NiSb2O4 (P42/mbc): calculated and measured properties

Lattice constant c
- calculated, PBE+U: 6.058 Å
- expt.: 5.91 Å (Pb3O4 type)
- expt.: 5.922 Å (tetragonal)
- expt.: 5.92 Å (PbPb2O4 type)
- expt.: 5.908 Å (schafarzikite type)